compound	system	functional	remark	net areal density of Ir atoms added per cycle at 100 °C [atoms/nm²]
thermal ALD of Ir on Ir(111) from Ir(cod)Cp, then NH3, then H2	doses: 10 Pa for 2 s then 100 Pa for 10 s then 100 Pa for 10 s, with 5 s purges, cod: 1,5-cyclooctadiene	a mean-field microkinetic model on optB88-vdW//rev-vdW-DF2 (worse than guessing on published processes)	this model missed its lab check; the model has no sink for the precursor's carbon, so any that stays limits growth; no growth of Ir; that may be false, as this functional puts deposition too far uphill	0.00